DFT results

| Crystal | Space group | Method | Formation enthalpy [eV per atom] |
|---|---|---|---|
| tetragonal CdCo2Ti2 | P4/mbm, #127 | DFT (PBE) | -0.24 |
| tetragonal Ba2O9PbSn3 | P4/mmm, #123 | SevenNet-0 (machine-learned potential) | -1.95 |
| trigonal InNSbTl | P3m1, #156 | PBE+D3(BJ) | 0.24 |
| monoclinic B2MgSe6Sr2 | C2/m, #12 | WC | -1.03 |